Relaxed structures from a DFT study of interstitial C near the interface of SiO2 on the polar faces of 4H-SiC (model 3)

They can include metastable forms and reference structures, such as a clean host or a free molecule. Learned potentials proposed many of the starting structures, and made any amorphous part.

A periodic cell (C92H8O62Si119, charge -1, net moment 1 μB), relaxed in r2SCAN:
281
Lattice="11.0972 0 0 -0.4268 11.089 0 -0.2774 0.1456 26.3739" pbc="T T T"
C 8.013 0.798 0.644
C 4.103 4.502 0.587
C 3.253 7.492 0.585
C 0.011 0.063 0.72
C 5.008 1.532 0.683
C 1.938 2.192 0.737
C 10.111 3.02 0.718
C 7.116 3.77 0.669
C 1.136 5.226 0.735
C 6.293 6.715 0.744
C 5.49 9.651 0.664
C 9.281 5.972 0.782
C 0.311 8.176 0.777
C 8.49 8.995 0.793
C 2.383 10.416 0.804
Si 3.696 2.759 1.22
Si 9.749 1.27 1.257
Si 6.719 2.032 1.293
Si 0.707 3.503 1.327
Si 8.83 4.248 1.312
Si 5.83 4.986 1.291
Si 2.848 5.744 1.255
Si 8.012 7.212 1.322
Si 4.994 7.947 1.289
Si 4.164 10.888 1.257
Si -0.123 6.46 1.358
Si 2.007 8.664 1.358
Si 10.208 9.454 1.385
Si 7.156 10.192 1.35
Si 1.6 0.548 1.593
C 9.713 1.276 3.186
C 6.712 2.02 3.185
C 3.707 2.761 3.152
C 0.732 3.498 3.22
C 8.84 4.237 3.207
C 5.844 4.98 3.183
C 2.87 5.729 3.169
C -0.111 6.459 3.242
C 8.002 7.218 3.213
C 4.995 7.941 3.187
C 2.023 8.668 3.247
C 7.151 10.164 3.225
C 4.15 10.886 3.179
C 10.161 9.426 3.266
C 1.597 0.542 3.388
Si 6.285 0.296 3.835
Si 8.425 2.507 3.828
Si 5.423 3.254 3.81
Si 2.445 3.999 3.821
Si 7.563 5.475 3.827
Si 4.57 6.214 3.824
Si 6.71 8.432 3.838
Si 3.327 1.045 3.871
Si 0.297 1.79 3.896
Si 10.551 4.735 3.855
Si 1.597 6.943 3.863
Si 9.712 7.696 3.869
Si 3.728 9.167 3.85
Si 0.752 9.886 3.934
Si 8.865 10.652 3.863
C 6.29 0.286 5.731
C 8.428 2.504 5.728
C 5.433 3.248 5.711
C 2.452 3.993 5.726
C 10.563 4.732 5.75
C 7.569 5.469 5.726
C 4.577 6.209 5.722
C 6.713 8.421 5.734
C 3.729 9.165 5.747
C 3.318 1.037 5.761
C 0.311 1.78 5.778
C 1.602 6.944 5.757
C 9.711 7.689 5.762
C 0.751 9.894 5.809
C 8.861 10.64 5.757
Si 6.716 2.013 6.348
Si 5.858 4.975 6.347
Si 1.602 0.544 6.405
Si 9.705 1.276 6.384
Si 3.732 2.764 6.367
Si 0.749 3.505 6.386
Si 8.855 4.235 6.358
Si 2.878 5.713 6.375
Si -0.104 6.457 6.39
Si 8 7.193 6.367
Si 5.005 7.928 6.369
Si 2.031 8.662 6.41
Si 10.136 9.407 6.414
Si 7.148 10.141 6.369
Si 4.162 10.885 6.38
C 6.719 2.005 8.23
C 3.729 2.758 8.248
C 8.867 4.234 8.239
C 5.859 4.971 8.232
C 1.601 0.54 8.298
C 9.714 1.267 8.26
C 0.756 3.499 8.274
C 2.876 5.71 8.265
C -0.095 6.46 8.28
C 8.01 7.189 8.251
C 5.006 7.92 8.255
C 2.029 8.661 8.299
C 10.143 9.405 8.305
C 7.154 10.128 8.256
C 4.158 10.877 8.261
Si 7.152 3.739 8.843
Si 8.008 0.768 8.873
Si 5.002 1.521 8.873
Si 2.035 2.268 8.927
Si 10.143 2.989 8.887
Si 4.148 4.475 8.891
Si 1.174 5.224 8.924
Si 9.295 5.963 8.891
Si 6.304 6.698 8.872
Si 3.303 7.424 8.928
Si 8.44 8.901 8.928
Si 5.443 9.643 8.888
Si 2.454 10.386 8.927
Si 10.559 11.132 8.942
Si 0.326 8.177 8.96
C 8.008 0.752 10.745
C 7.158 3.739 10.705
C 6.315 6.698 10.747
C 4.997 1.516 10.751
C 2.041 2.27 10.833
C 10.147 2.975 10.766
C 4.142 4.472 10.78
C 1.171 5.221 10.823
C 9.314 5.962 10.774
C 3.299 7.415 10.834
C 8.456 8.887 10.839
C 5.446 9.631 10.768
C 2.456 10.384 10.821
C 0.335 8.181 10.883
C -0.541 11.134 10.852
Si 6.723 2.003 11.296
Si 8.878 4.227 11.334
Si 5.869 4.971 11.319
Si 0.736 3.497 11.441
Si 8.022 7.14 11.448
Si 5.023 7.901 11.401
Si 7.156 10.119 11.405
Si 4.179 10.872 11.398
Si 1.607 0.54 11.457
Si 9.672 1.277 11.456
Si 3.762 2.758 11.469
Si 2.868 5.685 11.487
Si -0.095 6.445 11.501
Si 2.051 8.671 11.515
Si 10.152 9.414 11.533
C 6.72 1.982 13.101
C 5.846 4.979 13.133
C 8.901 4.234 13.151
C 1.615 0.566 13.336
C 0.712 3.499 13.318
C 5.031 7.867 13.27
C 7.15 10.09 13.277
C 4.211 10.866 13.272
C 9.628 1.287 13.387
C 3.8 2.758 13.429
C 2.862 5.66 13.433
C -0.078 6.442 13.426
C 8.028 7.092 13.365
C 2.089 8.689 13.453
C 10.166 9.434 13.486
Si 6.343 0.32 13.804
Si 3.378 1 13.913
Si 0.26 1.781 13.894
Si 8.278 2.641 13.889
Si 5.643 3.285 13.889
Si 7.53 5.25 13.893
Si 4.62 6.131 13.883
Si 6.744 8.329 13.862
Si 2.409 3.895 14.038
Si 10.495 4.707 13.986
Si 9.712 7.658 14.042
Si 3.87 9.151 13.977
Si 8.796 10.636 14.016
Si 1.633 6.958 14.075
Si 0.821 9.966 14.083
C 7.136 3.721 15.113
O 6.514 0.567 15.408
O 3.485 0.783 15.524
O 0.177 1.869 15.509
O 4.789 5.95 15.497
H 9.675 7.631 15.521
O 6.705 8.179 15.48
O 10.159 4.632 15.597
O 4.279 9.18 15.594
O 8.507 10.633 15.638
O 2.168 3.601 15.663
O 1.703 7.114 15.707
O 1.051 10.21 15.721
H 7.113 3.738 16.196
Si 5.59 8.755 16.509
Si 7.207 11.171 16.493
Si 2.473 0.109 16.592
Si 1.154 2.637 16.562
Si 4.621 6.064 17.101
O 1.835 1.399 17.337
Si 10.254 4.583 17.282
Si 1.687 6.604 17.265
O 6.424 9.937 17.251
O 8.124 1.317 17.37
O 0.379 5.769 17.494
O 3.089 5.823 17.508
O 5.142 7.562 17.513
O 0.294 3.403 17.651
O 5.479 4.903 17.805
O 2.768 10.446 17.813
O 9.197 5.65 18.075
Si 8.599 2.676 18.216
O 1.737 7.76 18.42
O 5.545 0.845 18.47
O 7.172 3.244 18.924
Si 5.843 4.11 19.168
C 6.225 0.469 19.357
Si 2.607 10.55 19.422
Si 9.596 6.38 19.462
O 10.463 7.764 19.485
O 9.292 1.9 19.552
O 4.591 3.191 19.666
Si 0.894 8.243 19.717
O 1.187 9.847 19.823
O 3.844 9.633 19.967
O 3.095 0.965 20.05
O 8.201 6.812 20.155
O 6.068 5.223 20.33
O 10.406 5.253 20.351
O 5.841 7.864 20.574
Si 3.875 2.22 20.747
Si 6.775 6.572 20.838
Si 9.087 1.785 21.128
Si 4.77 8.949 21.099
Si 6.201 0.616 21.232
O 1.344 7.667 21.185
O 7.6 1.306 21.602
O 4.995 1.57 21.745
O 2.909 3.1 21.699
O 9.396 3.226 21.8
Si 10.336 4.534 21.792
O 5.597 10.183 21.789
O 10.053 0.695 21.875
O 2.786 5.74 22.1
O 3.787 8.177 22.113
Si 2.44 7.311 22.311
O 0.679 4.18 22.424
O 7.052 6.376 22.434
Si 2.281 4.283 22.591
O 9.632 5.584 22.787
O 8.733 9.672 23.222
Si 9.451 11.131 23.334
Si 8.247 6.013 23.445
O 1.975 7.614 23.879
O -0.185 11.125 24.053
O 2.703 4.194 24.179
O 8.657 7.311 24.308
O 8.957 0.87 24.368
Si 8.055 8.779 24.39
O 7.796 4.925 24.533
O 6.444 8.651 24.5
O 7.083 2.447 24.647
O 5.281 4.189 24.594
O 3.935 9.127 24.695
O 5.914 11.127 24.658
O 4.051 6.426 24.754
Si 3.898 4.84 25.086
Si 3.139 7.747 25.05
Si 7.558 1.011 25.159
Si 6.749 3.902 25.189
Si 5.367 9.687 25.178
Si 0.778 0.42 25.521
O 1.338 1.986 25.691
O 8.525 9.473 25.771
O 1.695 10.559 25.753
H 4.74 1.664 25.958
H 9.868 3.193 25.993
H 0.805 5.364 26.009
H 6.032 6.861 26.022
H 9.044 6.13 26.068
H 0.034 8.328 26.053

A periodic cell (C92H8O62Si119), relaxed in r2SCAN:
281
Lattice="11.0972 0 0 -0.4268 11.089 0 -0.2774 0.1456 26.3739" pbc="T T T"
C 4.135 4.497 0.603
C 3.282 7.484 0.581
C 0.047 0.051 0.745
C 8.042 0.786 0.663
C 5.037 1.524 0.692
C 1.967 2.182 0.747
C 10.137 3.01 0.725
C 7.147 3.766 0.669
C 1.162 5.219 0.739
C 5.519 9.645 0.674
C 9.305 5.963 0.793
C 6.322 6.709 0.757
C 0.34 8.171 0.787
C 8.518 8.984 0.819
C 2.424 10.408 0.839
Si 3.724 2.751 1.228
Si 9.779 1.26 1.269
Si 6.747 2.026 1.299
Si 0.733 3.495 1.33
Si 8.857 4.24 1.32
Si 5.861 4.981 1.301
Si 2.874 5.738 1.259
Si 8.037 7.203 1.34
Si 5.021 7.94 1.296
Si 4.197 10.883 1.277
Si -0.098 6.453 1.364
Si 2.036 8.655 1.368
Si 10.237 9.444 1.403
Si 7.182 10.185 1.367
Si 1.633 0.542 1.616
C 9.733 1.271 3.196
C 6.731 2.018 3.192
C 3.726 2.757 3.16
C 0.75 3.494 3.225
C 8.858 4.232 3.214
C 5.864 4.976 3.191
C 2.888 5.726 3.173
C -0.094 6.454 3.248
C 8.02 7.213 3.227
C 5.013 7.937 3.194
C 7.168 10.16 3.239
C 4.172 10.884 3.195
C 2.043 8.66 3.257
C 10.181 9.421 3.281
C 1.618 0.539 3.407
Si 6.304 0.294 3.845
Si 8.441 2.504 3.833
Si 5.44 3.251 3.814
Si 2.461 3.996 3.823
Si 7.579 5.47 3.835
Si 4.586 6.21 3.828
Si 6.726 8.428 3.845
Si 3.347 1.043 3.881
Si 0.313 1.788 3.903
Si 10.568 4.731 3.858
Si 1.613 6.938 3.868
Si 9.729 7.691 3.877
Si 3.745 9.164 3.857
Si 0.77 9.88 3.942
Si 8.882 10.648 3.87
C 6.3 0.287 5.739
C 8.435 2.504 5.733
C 5.441 3.248 5.717
C 2.461 3.993 5.73
C 7.576 5.468 5.733
C 4.586 6.209 5.727
C 6.72 8.42 5.741
C 3.329 1.038 5.77
C 0.319 1.78 5.784
C 10.571 4.732 5.753
C 1.61 6.943 5.763
C 9.718 7.687 5.769
C 3.739 9.166 5.755
C 0.76 9.893 5.816
C 8.868 10.64 5.763
Si 6.722 2.015 6.35
Si 5.864 4.976 6.349
Si 1.609 0.545 6.404
Si 9.71 1.277 6.383
Si 3.74 2.766 6.368
Si 0.756 3.506 6.385
Si 8.861 4.235 6.357
Si 2.886 5.713 6.375
Si -0.097 6.456 6.389
Si 8.006 7.192 6.369
Si 5.012 7.928 6.372
Si 2.04 8.661 6.41
Si 10.141 9.406 6.412
Si 7.154 10.141 6.37
Si 4.17 10.886 6.383
C 6.715 2.009 8.234
C 8.865 4.238 8.241
C 5.857 4.975 8.238
C 1.599 0.544 8.298
C 9.709 1.27 8.259
C 3.728 2.762 8.252
C 0.756 3.504 8.276
C 2.878 5.713 8.269
C -0.096 6.465 8.282
C 8.007 7.192 8.254
C 5.004 7.922 8.262
C 2.03 8.664 8.301
C 10.137 9.408 8.303
C 7.15 10.13 8.259
C 4.157 10.881 8.267
Si 7.149 3.743 8.84
Si 8 0.771 8.866
Si 4.997 1.527 8.874
Si 2.034 2.272 8.92
Si 10.14 2.993 8.877
Si 4.146 4.478 8.893
Si 1.175 5.229 8.917
Si 9.292 5.97 8.886
Si 6.301 6.701 8.874
Si 3.3 7.427 8.927
Si 0.322 8.186 8.948
Si 8.434 8.905 8.923
Si 5.439 9.646 8.889
Si 2.451 10.391 8.919
Si 10.553 11.136 8.93
C 7.988 0.757 10.739
C 7.149 3.743 10.706
C 4.983 1.524 10.759
C 2.032 2.276 10.83
C 10.136 2.981 10.757
C 4.134 4.476 10.789
C 1.166 5.232 10.819
C 9.306 5.974 10.773
C 6.304 6.702 10.754
C 3.286 7.421 10.84
C 8.438 8.893 10.839
C 5.431 9.636 10.775
C 2.443 10.395 10.814
C 10.539 11.141 10.839
C 0.321 8.2 10.87
Si 6.709 2.01 11.292
Si 8.868 4.236 11.316
Si 5.862 4.973 11.318
Si 1.586 0.546 11.436
Si 9.651 1.28 11.429
Si 0.727 3.505 11.416
Si 8.009 7.148 11.446
Si 5.01 7.906 11.402
Si 7.14 10.128 11.399
Si 4.161 10.88 11.393
Si 3.747 2.765 11.475
Si 2.862 5.69 11.486
Si -0.098 6.469 11.472
Si 2.034 8.686 11.498
Si 10.128 9.427 11.517
C 6.702 1.989 13.104
C 8.893 4.247 13.138
C 5.842 4.978 13.135
C 1.574 0.573 13.315
C 0.694 3.51 13.295
C 5.01 7.872 13.279
C 7.12 10.104 13.28
C 4.177 10.876 13.273
C 9.592 1.29 13.355
C -0.075 6.481 13.394
C 8.008 7.102 13.378
C 2.058 8.715 13.436
C 3.774 2.763 13.465
C 2.855 5.665 13.452
C 10.121 9.451 13.479
Si 6.306 0.328 13.789
Si 0.217 1.787 13.84
Si 3.325 0.997 13.904
Si 8.272 2.647 13.867
Si 5.635 3.291 13.899
Si 10.5 4.753 13.893
Si 7.524 5.256 13.892
Si 4.623 6.128 13.889
Si 6.72 8.346 13.862
Si 1.64 6.986 14.049
Si 9.697 7.675 14.026
Si 3.832 9.158 13.963
Si 8.753 10.66 14.022
Si 2.37 3.902 14.052
Si 0.763 9.976 14.06
C 7.157 3.722 15.116
O 6.434 0.556 15.412
O 3.333 0.729 15.51
O 0.053 1.86 15.452
O 10.198 4.826 15.524
O 4.87 5.921 15.504
H 9.689 7.649 15.509
O 6.672 8.256 15.49
O 4.192 9.156 15.594
O 2.014 3.623 15.683
O 1.784 7.178 15.687
O 0.892 10.205 15.715
O 8.428 10.7 15.665
H 7.161 3.72 16.202
Si 0.973 2.637 16.523
Si 5.502 8.752 16.498
Si 7.077 11.097 16.503
Si 2.294 0.114 16.581
O 4.64 2.691 16.79
Si 10.499 4.88 17.111
Si 4.714 6.051 17.103
Si 1.877 6.721 17.239
O 1.659 1.423 17.326
O 6.25 9.939 17.307
C 4.914 1.801 17.424
O -0.03 3.418 17.521
O 3.178 5.81 17.494
O 0.589 5.854 17.512
O 5.13 7.564 17.519
O 7.828 1.121 17.608
O 2.625 10.483 17.794
O 5.598 4.983 17.908
O 9.314 5.509 18.024
O 1.859 7.824 18.423
Si 7.538 1.587 19.128
O 6.955 3.114 19.084
Si 5.728 4.145 19.283
Si 9.64 6.277 19.445
O 10.539 7.645 19.438
Si 2.57 10.543 19.41
O 4.377 3.313 19.639
Si 0.951 8.19 19.728
O 9.037 1.656 19.795
O 3.872 9.669 19.844
O 1.188 9.801 19.882
O 3.047 0.973 20.009
O 8.197 6.694 20.019
O 10.43 5.17 20.34
O 6.049 5.186 20.469
O 5.875 7.84 20.454
Si 3.85 2.207 20.716
Si 6.804 6.572 20.816
Si 4.835 8.981 20.95
Si 6.449 0.679 21.067
O 1.428 7.56 21.154
O 5.129 1.544 21.448
Si 9.13 1.712 21.404
O 5.749 10.214 21.5
O 2.98 3.015 21.813
Si 10.418 4.53 21.821
O 9.542 3.183 21.882
O 10.172 0.635 21.999
O 7.665 1.282 21.986
O 3.859 8.235 22.006
O 2.963 5.713 22.088
Si 2.571 7.287 22.272
O 0.787 4.254 22.406
O 7.157 6.49 22.399
Si 2.386 4.288 22.617
O 9.675 5.591 22.768
O 8.763 9.622 23.257
Si 8.295 6.024 23.441
Si 9.524 11.043 23.44
O 2.084 7.588 23.826
O -0.107 11.002 24.118
O 2.735 4.221 24.213
O 8.709 7.279 24.355
Si 8.082 8.739 24.431
O 9.052 0.824 24.456
O 7.79 4.912 24.472
O 6.474 8.616 24.524
O 5.303 4.131 24.606
O 7.171 2.432 24.661
O 3.984 9.119 24.684
O 5.978 11.102 24.659
O 4.132 6.418 24.773
Si 3.201 7.734 25.046
Si 3.95 4.834 25.115
Si 7.614 0.989 25.18
Si 6.785 3.881 25.187
Si 5.409 9.676 25.193
Si 0.835 0.387 25.563
O 1.373 1.963 25.7
O 8.55 9.454 25.796
O 1.759 10.543 25.788
H 4.765 1.651 25.967
H 9.891 3.179 26
H 0.83 5.358 26.014
H 6.065 6.853 26.037
H 9.062 6.122 26.078
H 0.059 8.327 26.063

A periodic cell (C92H8O62Si119), relaxed in r2SCAN:
281
Lattice="11.0972 0 0 -0.4268 11.089 0 -0.2774 0.1456 26.3739" pbc="T T T"
C 4.131 4.505 0.606
C 3.264 7.5 0.605
C 0.021 0.06 0.727
C 8.016 0.79 0.664
C 5.022 1.529 0.688
C 1.951 2.193 0.734
C 10.122 3.019 0.721
C 7.13 3.757 0.708
C 1.15 5.23 0.735
C 5.505 9.638 0.678
C 9.293 5.976 0.806
C 6.306 6.708 0.76
C 0.325 8.179 0.783
C 8.5 8.976 0.817
C 2.398 10.418 0.813
Si 3.71 2.758 1.22
Si 9.758 1.269 1.259
Si 6.728 2.024 1.315
Si 0.719 3.505 1.321
Si 8.846 4.247 1.325
Si 5.849 4.982 1.313
Si 2.862 5.746 1.26
Si 5.008 7.942 1.306
Si 4.178 10.886 1.26
Si -0.108 6.464 1.365
Si 8.021 7.207 1.351
Si 2.016 8.671 1.372
Si 10.219 9.452 1.392
Si 7.168 10.184 1.362
Si 1.612 0.552 1.595
C 9.723 1.282 3.187
C 6.721 2.023 3.198
C 3.718 2.767 3.151
C 0.743 3.506 3.216
C 8.853 4.242 3.216
C 5.856 4.986 3.197
C 2.881 5.737 3.17
C -0.099 6.467 3.246
C 8.011 7.22 3.231
C 5.006 7.945 3.197
C 7.161 10.166 3.233
C 4.162 10.892 3.18
C 2.033 8.676 3.254
C 10.171 9.433 3.27
C 1.608 0.55 3.388
Si 6.295 0.3 3.838
Si 8.435 2.514 3.829
Si 5.432 3.26 3.812
Si 2.455 4.007 3.815
Si 7.574 5.479 3.836
Si 4.58 6.22 3.827
Si 6.72 8.437 3.844
Si 3.738 9.176 3.85
Si 3.338 1.054 3.867
Si 0.306 1.8 3.889
Si 10.563 4.742 3.853
Si 1.608 6.952 3.862
Si 9.723 7.703 3.87
Si 0.761 9.896 3.932
Si 8.875 10.659 3.861
C 6.299 0.3 5.73
C 8.436 2.519 5.726
C 5.44 3.263 5.711
C 2.461 4.008 5.72
C 10.572 4.747 5.745
C 7.577 5.482 5.729
C 4.585 6.223 5.722
C 6.721 8.435 5.735
C 3.739 9.181 5.745
C 3.327 1.053 5.755
C 0.319 1.796 5.77
C 1.611 6.959 5.754
C 9.719 7.703 5.76
C 0.759 9.91 5.804
C 8.868 10.655 5.753
Si 6.723 2.029 6.339
Si 8.864 4.25 6.349
Si 5.865 4.991 6.341
Si 1.61 0.562 6.39
Si 9.713 1.293 6.371
Si 3.74 2.781 6.356
Si 0.757 3.522 6.373
Si 2.886 5.728 6.364
Si -0.096 6.473 6.378
Si 8.008 7.207 6.359
Si 5.013 7.944 6.361
Si 2.04 8.679 6.397
Si 10.143 9.424 6.4
Si 7.156 10.156 6.359
Si 4.17 10.902 6.37
C 9.718 1.29 8.246
C 6.723 2.029 8.221
C 3.735 2.782 8.238
C 8.873 4.257 8.23
C 5.865 4.994 8.226
C 8.016 7.211 8.242
C 5.012 7.942 8.248
C 7.159 10.15 8.245
C 1.607 0.565 8.283
C 0.763 3.523 8.262
C 2.884 5.733 8.254
C -0.089 6.484 8.267
C 2.037 8.685 8.285
C 10.147 9.429 8.289
C 4.164 10.902 8.25
Si 8.01 0.792 8.85
Si 7.158 3.763 8.828
Si 10.991 0.068 8.915
Si 5.006 1.547 8.858
Si 2.042 2.294 8.905
Si 10.148 3.014 8.865
Si 4.155 4.5 8.876
Si 1.182 5.249 8.901
Si 9.302 5.988 8.873
Si 6.31 6.722 8.858
Si 3.309 7.449 8.908
Si 0.332 8.205 8.931
Si 8.445 8.925 8.906
Si 5.446 9.667 8.869
Si 2.459 10.414 8.902
C 8.004 0.782 10.721
C 4.998 1.549 10.74
C 10.15 3.006 10.744
C 7.165 3.769 10.692
C 6.32 6.727 10.736
C -0.112 0.077 10.824
C 2.046 2.305 10.812
C 4.149 4.505 10.768
C 1.179 5.256 10.8
C 9.322 5.994 10.758
C 3.302 7.447 10.815
C 0.341 8.22 10.849
C 8.458 8.916 10.817
C 5.444 9.662 10.752
C 2.457 10.422 10.795
Si 6.725 2.035 11.272
Si 8.884 4.259 11.308
Si 5.877 5 11.301
Si 1.607 0.576 11.421
Si 9.668 1.305 11.412
Si 3.764 2.795 11.449
Si 0.741 3.533 11.4
Si 8.027 7.171 11.424
Si 5.025 7.933 11.375
Si 7.156 10.149 11.368
Si 4.176 10.905 11.373
Si 2.875 5.718 11.459
Si -0.082 6.491 11.456
Si 2.054 8.712 11.472
Si 10.153 9.447 11.491
C 6.72 2.017 13.082
C 8.912 4.272 13.133
C 5.859 5.008 13.119
C 5.031 7.904 13.248
C 7.145 10.124 13.239
C 1.608 0.613 13.303
C 9.616 1.314 13.337
C 0.712 3.544 13.28
C 4.199 10.905 13.255
C 3.797 2.805 13.423
C 2.87 5.701 13.416
C -0.055 6.507 13.381
C 8.034 7.127 13.35
C 2.088 8.745 13.403
C 10.164 9.473 13.443
Si 6.335 0.351 13.756
Si 0.239 1.822 13.825
Si 6.745 8.368 13.825
Si 3.368 1.049 13.882
Si 8.286 2.67 13.854
Si 5.651 3.319 13.88
Si 10.517 4.782 13.893
Si 7.54 5.284 13.878
Si 4.634 6.165 13.851
Si 3.86 9.186 13.945
Si 2.397 3.941 14.016
Si 1.661 7.023 14.021
Si 9.721 7.705 14.002
Si 0.809 10.01 14.028
Si 8.791 10.666 13.962
C 7.164 3.744 15.104
O 6.486 0.561 15.371
O 0.075 1.929 15.435
O 6.701 8.25 15.449
O 3.435 0.872 15.505
O 10.209 4.858 15.533
O 4.832 5.988 15.467
H 9.707 7.688 15.485
O 4.23 9.179 15.581
O 8.492 10.629 15.592
O 2.075 3.669 15.651
O 1.814 7.25 15.654
O 1.009 10.259 15.676
H 7.172 3.73 16.189
Si 7.161 11.088 16.416
Si 2.387 0.2 16.527
Si 1.027 2.693 16.489
Si 5.556 8.768 16.47
Si 10.552 4.919 17.115
Si 4.705 6.093 17.065
Si 1.883 6.834 17.217
O 6.329 9.957 17.249
O 1.688 1.465 17.281
O 8.042 1.169 17.401
O 0.078 3.485 17.518
O 3.175 5.923 17.505
O 0.591 5.969 17.469
O 5.204 7.579 17.506
O 5.534 4.922 17.769
O 2.687 10.621 17.797
O 9.415 5.442 18.146
O 1.856 7.957 18.385
O 6.985 3.096 18.817
Si 7.612 1.612 18.879
Si 5.738 4.058 19.113
Si 2.353 10.902 19.364
O 6.528 0.577 19.492
O 4.418 3.22 19.514
Si 9.829 6.131 19.585
O -0.441 7.547 19.569
Si 0.992 8.316 19.72
O 8.955 1.643 19.769
O 1.073 9.959 19.764
O 2.666 1.316 19.958
O 4.147 9.105 20.091
C 4.011 10.385 20.119
O 6.095 5.063 20.321
O 8.41 6.448 20.257
O 10.627 5.008 20.464
Si 3.752 2.309 20.686
O 6.234 7.643 20.818
Si 6.988 6.232 20.944
Si 5.986 0.369 21.053
O 1.592 7.908 21.174
Si 8.825 1.647 21.383
Si 5.123 8.608 21.398
O 4.874 1.497 21.51
O 7.347 1.151 21.789
O 3.02 3.228 21.763
O 9.244 3.15 21.874
Si 10.38 4.3 21.911
O 5.739 10.001 21.912
O 9.951 0.644 21.984
O 2.423 5.717 22.189
O 4.012 7.828 22.244
Si 2.468 7.308 22.383
O 7.193 5.904 22.506
O 0.655 3.787 22.59
Si 2.214 4.211 22.722
O 9.823 5.467 22.882
O 8.745 9.594 23.277
Si 9.433 11.057 23.43
Si 8.412 5.813 23.543
O 1.972 7.721 23.901
O -0.179 11.071 24.084
O 2.76 4.155 24.259
O 8.653 7.215 24.284
O 8.961 0.838 24.447
Si 8.055 8.683 24.418
O 6.441 8.571 24.518
O 5.39 4.337 24.615
O 6.993 2.397 24.679
O 8.027 4.747 24.67
O 3.95 9.136 24.7
O 5.942 11.067 24.671
O 3.996 6.441 24.757
Si 3.953 4.861 25.123
Si 3.131 7.781 25.086
Si 7.538 0.985 25.186
Si 6.799 3.872 25.24
Si 5.391 9.648 25.201
Si 0.795 0.406 25.536
O 1.352 1.974 25.688
O 8.535 9.386 25.785
O 1.715 10.549 25.762
H 4.762 1.661 25.963
H 9.871 3.199 25.997
H 0.817 5.374 26.01
H 6.046 6.85 26.039
H 9.055 6.141 26.094
H 0.051 8.334 26.059
